First-principles data

We ran HISS on an O vacancy near the interface of amorphous Al2O3 on amorphous InGa3Zn2O8 (1.2 Å into the amorphous Al2O3 from interface 2, at a site bonded to 3 Al, Fermi level at the VBM of amorphous InGa3Zn2O8, against O2 molecules) (remark: one site in one model; not checked against measurements) and found that its defect formation energy in charge state 0 is 6.84 eV.

We ran DLPNO-CCSD(T)/CBS//B3LYP-D4 plus ωB97M-V/SMD solvation on the acid hydrolysis reaction [B(OH)F₂–F]⁻(aq) + H₃O⁺(aq) (B–F cleavage) (3 further explicit waters, etchant at 1 mol/L, dissociative path) (remark: this method missed its lab check; rough, as its top isn't a saddle) and found that its ΔG‡(25 °C, largest rise from reactants or any earlier minimum) is 72.6 kJ mol⁻¹ and its base-10 logarithm of the per-bond Eyring rate in s⁻¹ at 25 °C and an etchant concentration of 1 mol L⁻¹ is 0.1.

When S incorporated on the Si sublattice (S_Si) in B20 RuSi (with the pure elements as reservoirs) is calculated with r2SCAN with HSE06 band edges (remark: an unsure finite-size correction; not checked against measurements), the ΔH_f (E_F = E_VBM + E_g/2) is 1.97 eV and the most stable charge state with the Fermi level at midgap is 2 e.

When metal–ligand bond scission in the adsorbed Ru(acac)3 precursor giving surface-bound Ru(acac)2 and acac species on Ru(101̄1) (acac: acetylacetonate) is calculated with optB88-vdW//rev-vdW-DF2 (remark: this method puts whole depositions too far uphill; close to its periodic image, so may depend on the cell's size), the energy change of the surface reaction, each species adsorbed on its own is -0.61 eV.

When the addition OsO₄(g) + CH₄(g) → OsO₂(CH₃O)(OH)(g) is calculated with ωB97X-D3(BJ), the Hirshfeld charge of Os in the first reactant is 0.97 e, the d(H–C) of the reacting bond in the second reactant is 1.10 Å and the Mayer bond index for the H-C bond that reacts in the second reactant is 1.00.

When cadmium hafnium oxide (CdHfO₃) in R3c, no. 161 is calculated with HSE06 on r2SCAN+rVV10 geometries, the calculated VBM–CBM gap is 4.09 eV.

When C on O's site next to interstitial H in HfZrO4 in Pc (polar orthorhombic phase, Hf and Zr in alternate (001) planes, charge -3, at a 4-fold site of O, C1 symmetry, local vibrational mode: the 2nd highest of 4) is calculated with PBEsol at r2SCAN's lattice (remark: the structure may be metastable in r2SCAN), the vibrational frequency in the harmonic approximation is 1234 1/cm.

We ran ωB97M-V/SMD//B3LYP-D4 on the second intermediate in the aqueous cleavage of the Ge-O bond of GeCl(OH)2-OGeH3 (a cluster model of GeO2) by F⁻ (3 further explicit waters, etchant at 1 mol/L, associative path; at this point: adduct) and found that its Ge-O Wiberg bond order (bond to the leaving group) is 0.63, its IAO charge on the central Ge atom is 1.61 e, its IAO partial charge of the leaving oxygen atom is -0.93 e and its Wiberg index of the Ge–F bond just formed is 0.50.

When Hf-doped SrTiO₃ perovskite (1 Hf replacing Ti per 4 f.u.) ((001) film at -1% biaxial strain, space group P4, pseudocubic axes a ≤ b, single domain at 0 K and fixed strain) is calculated with r2SCAN+rVV10 with PBEsol's Born charges and ε∞ (remark: this method missed its lab check; functionals give different space groups; for one orientation of the dopants; the cell is polar, so this may be a frozen ferroelectric's response; omits the quantum motion that keeps real SrTiO3 non-polar), the large-signal out-of-plane permittivity over ±1 MV/cm is 43.6, the out-of-plane induced polarization at 1 MV/cm (stiffer sense) is 3.48 μC/cm² and the capacitive energy density at 1 MV/cm (E ⊥ film plane, stiffer bias direction) is 1.67 J/cm³.

We ran rev-vdW-DF2 on AlF3 adsorbed on Mo(110) and found that its shortest interfacial Al–Mo bond, adsorbate Al to surface Mo is 2.76 Å, its shortest interfacial F–Mo bond, adsorbate F to surface Mo is 2.24 Å and its d_max(Al-F) within the adsorbate is 1.77 Å.

We ran r2SCAN + Boltzmann transport with a constant mean free path on C14 ReBe₂ (r2SCAN structure) (remark: this method missed its lab check; the bands' parts of the mean Hall coefficient nearly cancel, so unequal scattering could change even its sign) and found that its weak-field ordinary Hall coefficient at 295 K with the magnetic field along the a axis is 0.392 ×10⁻¹⁰ m³/C, its ordinary weak-field Hall coefficient at 295 K with the field along the c axis (negative for electron-like carriers) is -2.76 ×10⁻¹⁰ m³/C and its directional mean of the ordinary Hall coefficient for ω_cτ ≪ 1 at 295 K (R_H < 0 for electrons) is -0.660 ×10⁻¹⁰ m³/C.

When interstitial Ru (Ruᵢ) in sapphire (Al₂O₃) (net spin 1 μB at charge +3 and 0 μB at charge +2, in a metastable form at charge +2) is calculated with r2SCAN + one-dimensional multiphonon theory with HSE06 coupling (remark: the repulsion is overstated; such values missed their lab check badly, and real capture can be far faster), the hole capture cross section by direct multiphonon emission at 300 K for the defect in charge state +2 is 4.4e-22 cm².

When a neutral F atom interacting with a neutral Cs atom in vacuum (lowest electronic state found, spin-unrestricted) is calculated with scalar-relativistic r2SCAN, the number of unpaired electrons (n_α − n_β) at r = 1.1 Å is 0.00, the number of unpaired electrons (n_α − n_β) at r = 1.2 Å is 0.00, the number of unpaired electrons (n_α − n_β) at r = 1.3 Å is 0.00, the number of unpaired electrons (n_α − n_β) at r = 1.4 Å is 0.00, the number of unpaired electrons (n_α − n_β) at r = 1.5 Å is 0.00 and the number of unpaired electrons (n_α − n_β) at r = 1.6 Å is 0.00.

We ran HSE06 on the vacancy–H complex (V_In–Hᵢ) in c-In₂O₃ (charge -1, spin 1/2, on the In site with 6 O at a mean 2.19 Å, about C1 symmetry, nucleus: In with 6 O at 2.13 to 2.26 Å, 4.77 Å from the atom with the most spin) (remark: this charge is never the stable one; the isotropic part lacks core polarization) and found that its indium-115 isotropic HFC constant is -25.8 MHz and its ¹¹⁵In dipolar hyperfine coupling T (A∥ = A_iso + 2T) is 1.44 MHz.

We ran RPBE//r2SCAN+rVV10 on the reaction HCl(g) → HCl(surface, split or whole) on initially bare rutile TiO2(110), after adsorbing 5.2 HCl per nm² (1.15 nm² cell) (remark: not checked against measurements; a rebuilt layer, which a real surface needn't reach; sensitive to the slab's thickness) and found that its ΔE_r averaged over coverage from 0 to this value is -0.29 eV and its interval-averaged reaction energy (coverage from 3.5/nm² to the current coverage) is 0.09 eV.

When the reaction [C2H3O2]* + Hf(MeCp)2Me(OMe) → Me* + [C2H3O2]Hf(MeCp)2(OMe) (Hf(MeCp)2Me(OMe) = methoxo(methyl)bis(methylcyclopentadienyl)hafnium) at a full inhibitor layer of acetic acid (bound by AcOH + NH2* → C2H3O2* + NH3; 4.3 per nm²) on a-Si₃N₄ with 4.3 NH₂/nm² and 4.3 NH/nm² (1.16 nm² cell, gas at 10 Pa) is calculated with transition-state theory on rev-vdW-DF2//r2SCAN+rVV10 (remark: not checked against measurements; an unconfirmed saddle; its edge-sharing tetrahedra may be unusually reactive; one patch of a glass that a learned potential made; the slab has a lower form; with estimated vibrations), the log10 of the rate constant from the adsorbed state in s⁻¹ at 250 °C is -18.2.

We ran r2SCAN on an In atom (bonded to 5 O; 3.75 Å from the defect) at interstitial H (charge -1; as a hydroxyl; nearest metals Zn at 2.3 Å, Zn at 2.6 Å, Zn at 2.6 Å, Zn at 2.6 Å and Zn at 2.7 Å) in a-InZnO (In:Zn = 1:2) (remark: not checked against measurements; a learned potential made the glass; it may ionize in a larger cell; metals trap two of the electrons, and in HSE06 such forms are almost never as stable as charge +1; without the cell's charged background, about 0.2 eV higher per unit of positive charge; with the core hole its sign may differ) and found that its initial-state In 1s core-level shift (CLS) from the mean In binding energy in the defect-free film is 0.00 eV and its initial-state indium 1s core-electron binding energy minus that of the same atom without the defect is -0.23 eV.

When the gas-phase reaction Cr(C6H6)(CO)3 → Cr(CO)3 + C6H6 is calculated with PBE0-D3(BJ), the Cr-C bond length to the leaving ligand in the reactant is 2.188 Å, the Σ(Wiberg-Mayer bond orders) to the leaving ligand is 1.48, the q_Bader(LG), reactant (LG = leaving group) is -0.16 e and the electronic dissociation energy to unrelaxed fragments is 415 kJ mol⁻¹.

We ran RPBE//rev-vdW-DF2 on an adlayer of N(CH₃)₂ on Si-terminated TiSi₂(111) in the C54 phase (1.36 nm² cell) (remark: not checked against measurements; the surface itself rearranges; may be far too high, as forms that rebuild the surface were set aside) and found that its average formation energy per adsorbate at a coverage of 6.6 nm⁻², relative to gas-phase CH₄, NH₃ and H₂ is 3.21 eV, its average formation energy per adsorbate at a coverage of 7.3 nm⁻², relative to gas-phase CH₄, NH₃ and H₂ is 3.46 eV, its average formation energy per adsorbate at a coverage of 8.1 nm⁻², relative to gas-phase CH₄, NH₃ and H₂ is 3.92 eV and its average formation energy per adsorbate at a coverage of 8.8 nm⁻², relative to gas-phase CH₄, NH₃ and H₂ is 4.50 eV.

When a neutral Ni atom interacting with a neutral Br atom in vacuum (lowest electronic state found, classical scattering by the repulsive part of the potential, Br striking Ni at rest, by laboratory energy) is calculated with scalar-relativistic r2SCAN (remark: not checked against measurements), the −(1/N)(dE/dx)_n at E = 236 eV is 417 eV Å², the −(1/N)(dE/dx)_n at E = 708 eV is 803 eV Å², the −(1/N)(dE/dx)_n at E = 2361 eV is 1500 eV Å² and the −(1/N)(dE/dx)_n at E = 7084 eV is 2290 eV Å².

When CF₂ on an amorphous SiO₂ surface with an Si-CH₃ density of 4.1 nm⁻² (coverage 0.69 per nm², intact) is calculated with r2SCAN+rVV10 (remark: one small patch, and a learned potential made the glass; at best metastable, as a reacted form is lower in r2SCAN+rVV10), the net charge of the adsorbed species by Bader partitioning is -0.01 e and the vacuum energy level shift on adsorption is 0.10 eV.

When Mo-doped β-Ga₂O₃ (C2/m, 4.17% of Ga sites substituted, 1.6×10²¹ cm⁻³) (periodic array of neutral dopants, site beside 6 O, at the undoped r2SCAN lattice, no spin-orbit coupling) is calculated with LAK on r2SCAN geometries (remark: not checked against measurements), the calculated mean energy of the second-lowest majority-spin impurity band in the gap (above the valence band edge) is 2.62 eV, the calculated bottom of the second-lowest majority-spin impurity band in the gap (above the valence band edge) is 2.54 eV, the calculated top of the second-lowest majority-spin impurity band in the gap (above the valence band edge) is 2.67 eV, the filling of the second-lowest majority-spin impurity band in the gap is 100 %, the share on Mo of the second-lowest majority-spin impurity band in the gap is 79 % and the percentage of the second-lowest-energy majority-spin dopant-induced gap band residing on atoms next to molybdenum is 15 %.

We ran PBEsol + a Boltzmann size-effect model on the La-Cu compound LaCu₂ in P6/mmm, no. 191 (averaged over orientations, single crystal with fully diffuse surfaces) (remark: not checked against measurements; its bulk resistivity comes from a calculation that missed its lab check) and found that its thin-film resistivity at 295 K and 5 nm thickness is 30.1 μΩ·cm, its thin-film resistivity at 295 K and 10 nm thickness is 24.2 μΩ·cm, its thin-film resistivity at 295 K and 20 nm thickness is 21.2 μΩ·cm and its thin-film resistivity at 295 K and 50 nm thickness is 19.6 μΩ·cm.

We ran HSE06 on r2SCAN geometries on an O atom (bonded to 2 In and 2 Zn at 1.93 to 2.26 Å) in InGaZnO₄ quenched into the amorphous state at 270 K ps⁻¹ (defect-free, quenched sample 8) (remark: such values missed their lab check; a learned potential made the glass) and found that its ¹⁷O NMR quadrupolar coupling parameter C_Q is -1.60 MHz.